Simulation summary

- amorphous Ga-Zn oxide (Ga:Zn = 5:1), O atom (bonded to 2 Ga; to 3 Ga without the defect; 3.72 Å from the defect) at an O vacancy (charge +2; the missing O was bonded to 3 Ga; nearest metals Ga at 2.0 Å, Ga at 2.2 Å, Ga at 2.2 Å, Ga at 3.1 Å and Ga at 3.6 Å): DFT (r2SCAN) (remark: not checked against measurements; a learned potential made the glass; without the cell's charged background, about 0.2 eV higher per unit of positive charge; with the core hole its sign may differ) O 1s binding energy shift without final-state effects, relative to the O average in the defect-free film -0.63 eV, initial-state chemical shift of the O 1s XPS binding energy from the same atom's defect-free value -0.58 eV
- a-InGaZnO (In:Ga:Zn = 1:3:6), O atom (bonded to 1 In, 1 Ga and 1 Zn; 3.37 Å from the defect) at an O vacancy (charge 0; the missing O was bonded to 1 Ga and 3 Zn; nearest metals Ga at 1.4 Å, Zn at 1.7 Å, Zn at 1.8 Å, Zn at 2.5 Å and Zn at 3.5 Å): DFT (r2SCAN) (remark: not checked against measurements; a learned potential made the glass; with the core hole its sign may differ) O 1s binding energy shift without final-state effects, relative to the O average in the defect-free film -0.16 eV, initial-state chemical shift of the O 1s XPS binding energy from the same atom's defect-free value -0.11 eV
- amorphous In-Zn mixed oxide with a molar In-to-Zn ratio of 1:5, O atom (bonded to 1 In and 3 Zn; 2.28 Å from the defect) at interstitial H (charge +1; as a hydroxyl; nearest metals Zn at 2.4 Å, Zn at 2.4 Å, Zn at 2.5 Å, Zn at 2.8 Å and Zn at 2.8 Å): DFT (r2SCAN) (remark: not checked against measurements; a learned potential made the glass; without the cell's charged background, about 0.2 eV higher per unit of positive charge; with the core hole its sign may differ) O 1s binding energy shift without final-state effects, relative to the O average in the defect-free film -0.26 eV, initial-state chemical shift of the O 1s XPS binding energy from the same atom's defect-free value 0.16 eV
- a-InGaZnO (In:Ga:Zn = 1:2:1), O atom (bonded to 1 In, 1 Ga and 1 Zn; 3.37 Å from the defect) at interstitial H (charge -1; as a hydroxyl; nearest metals Ga at 2.2 Å, Zn at 2.4 Å, Zn at 2.5 Å, Ga at 2.5 Å and Zn at 2.6 Å): DFT (r2SCAN) (remark: not checked against measurements; a learned potential made the glass; metals trap two of the electrons, and in HSE06 such forms are almost never as stable as charge +1; includes a lasting rearrangement of the glass; without the cell's charged background, about 0.2 eV higher per unit of positive charge; with the core hole its sign may differ) O 1s binding energy shift without final-state effects, relative to the O average in the defect-free film -0.71 eV, initial-state chemical shift of the O 1s XPS binding energy from the same atom's defect-free value -0.02 eV
- a-InGaZnO (In:Ga:Zn = 2:3:1), O atom (bonded to 1 In, 1 Ga and 1 Zn; 2.78 Å from the defect) at an O vacancy with one H 2.0 Å away (charge -1; as H on metal; the missing O was bonded to 1 In and 2 Ga; the metals nearest to the vacant site are In at 1.5 Å, Ga at 2.0 Å, Ga at 2.6 Å, Zn at 3.3 Å and Ga at 3.4 Å): DFT (r2SCAN) (remark: not checked against measurements; a learned potential made the glass; it may ionize in a larger cell; metals trap two of the electrons, and in HSE06 such forms are almost never as stable as charge +1; without the cell's charged background, about 0.2 eV higher per unit of positive charge; with the core hole its sign may differ) O 1s binding energy shift without final-state effects, relative to the O average in the defect-free film -0.36 eV, initial-state chemical shift of the O 1s XPS binding energy from the same atom's defect-free value -0.09 eV
- amorphous In-Zn mixed oxide with a molar In-to-Zn ratio of 2:1, O atom (bonded to 3 In and 1 Zn; 2.83 Å from the defect) at interstitial H (charge -1; as H on metal; nearest metals Zn at 1.6 Å, Zn at 2.4 Å, In at 2.7 Å, In at 3.3 Å and In at 3.4 Å): DFT (r2SCAN) (remark: not checked against measurements; a learned potential made the glass; usually not the lowest form at this charge; without the cell's charged background, about 0.2 eV higher per unit of positive charge; with the core hole its sign may differ) O 1s binding energy shift without final-state effects, relative to the O average in the defect-free film -0.57 eV, initial-state chemical shift of the O 1s XPS binding energy from the same atom's defect-free value -0.18 eV
- a-InGaZnO (In:Ga:Zn = 3:2:1), O atom (bonded to 2 In and 2 Ga; 2.44 Å from the defect) at an O vacancy holding two H (charge 0; as two H on metals; the missing O was bonded to 1 In and 2 Ga; nearest metals Ga at 2.1 Å, In at 2.1 Å, Ga at 2.4 Å, Ga at 3.2 Å and In at 3.7 Å): DFT (r2SCAN) (remark: not checked against measurements; a learned potential made the glass; with the core hole its sign may differ) O 1s binding energy shift without final-state effects, relative to the O average in the defect-free film 0.08 eV, initial-state chemical shift of the O 1s XPS binding energy from the same atom's defect-free value -0.16 eV
- amorphous In-Zn mixed oxide with a molar In-to-Zn ratio of 1:3, O atom (bonded to 2 In and 2 Zn; 3.76 Å from the defect) at interstitial H (charge +1; as a hydroxyl; nearest metals Zn at 2.4 Å, Zn at 2.5 Å, In at 2.6 Å, In at 2.7 Å and In at 2.7 Å): DFT (r2SCAN) (remark: not checked against measurements; a learned potential made the glass; without the cell's charged background, about 0.2 eV higher per unit of positive charge; with the core hole its sign may differ) O 1s binding energy shift without final-state effects, relative to the O average in the defect-free film 0.11 eV, initial-state chemical shift of the O 1s XPS binding energy from the same atom's defect-free value 0.06 eV
- amorphous-phase Ga2O3, O atom (bonded to 3 Ga; 2.86 Å from the defect) at an O vacancy holding one H (charge -1; as H on metal; the missing O was bonded to 3 Ga; nearest metals Ga at 2.0 Å, Ga at 2.0 Å, Ga at 2.6 Å, Ga at 2.7 Å and Ga at 3.0 Å): DFT (r2SCAN) (remark: not checked against measurements; a learned potential made the glass; metals trap two of the electrons; without the cell's charged background, about 0.2 eV higher per unit of positive charge; with the core hole its sign may differ) O 1s binding energy shift without final-state effects, relative to the O average in the defect-free film -0.03 eV, initial-state chemical shift of the O 1s XPS binding energy from the same atom's defect-free value -0.33 eV
- a-InGaZnO (In:Ga:Zn = 1:4:1), O atom (bonded to 1 In and 2 Ga; 2.95 Å from the defect) at an O vacancy holding one H (charge -1; as H on metal; the missing O was bonded to 1 In, 2 Ga and 1 Zn; nearest metals Ga at 1.7 Å, Zn at 2.1 Å, In at 2.3 Å, Ga at 2.6 Å and Ga at 3.4 Å): DFT (r2SCAN) (remark: not checked against measurements; a learned potential made the glass; metals trap two of the electrons, and in HSE06 such forms are almost never as stable as charge +1; includes a lasting rearrangement of the glass; without the cell's charged background, about 0.2 eV higher per unit of positive charge; with the core hole its sign may differ) O 1s binding energy shift without final-state effects, relative to the O average in the defect-free film -0.01 eV, initial-state chemical shift of the O 1s XPS binding energy from the same atom's defect-free value -0.05 eV
- amorphous Ga-Zn mixed oxide with a molar Ga-to-Zn ratio of 2:1, O atom (bonded to 3 Ga; 2.87 Å from the defect) at an O vacancy holding one H (charge +1; as H on metal; the missing O was bonded to 3 Ga; nearest metals Ga at 1.8 Å, Ga at 1.9 Å, Ga at 2.8 Å, Ga at 3.5 Å and Ga at 3.7 Å): DFT (r2SCAN) (remark: not checked against measurements; a learned potential made the glass; includes a lasting rearrangement of the glass; without the cell's charged background, about 0.2 eV higher per unit of positive charge; with the core hole its sign may differ) O 1s binding energy shift without final-state effects, relative to the O average in the defect-free film 0.60 eV, initial-state chemical shift of the O 1s XPS binding energy from the same atom's defect-free value 0.06 eV
- a-InGaZnO (In:Ga:Zn = 1:1:2), O atom (bonded to 1 Ga and 3 Zn; 3.10 Å from the defect) at an O vacancy (charge +2; the missing O was bonded to 2 Ga and 1 Zn; nearest metals Zn at 2.6 Å, Ga at 2.9 Å, Ga at 3.0 Å, Zn at 3.1 Å and Zn at 3.2 Å): DFT (r2SCAN) (remark: not checked against measurements; a learned potential made the glass; includes a lasting rearrangement of the glass; without the cell's charged background, about 0.2 eV higher per unit of positive charge; with the core hole its sign may differ) O 1s binding energy shift without final-state effects, relative to the O average in the defect-free film 0.29 eV, initial-state chemical shift of the O 1s XPS binding energy from the same atom's defect-free value 0.14 eV